Ir-Ag-Rh compound Ir8Ag5Rh [Amm2] by DFT (r2SCAN) -> ΔHf 0.3 eV/atom
Sc5Ir4In [P4/mmm] by vdW-DF2 (remark: doubtful: it includes the strain energy of another functional's geometry) -> ΔHf -1.0 eV/atom